{"formula": "CdZn5S4Se2", "sg": "P3m1", "case": "neutral cadmium antisite on the sulfur site (site 4 of 4), 36-atom cell, chemical potentials of the pure elements", "xc": "PET-OMat-S (machine-learned potential)", "defect formation enthalpy ΔHf [eV]": 4.06}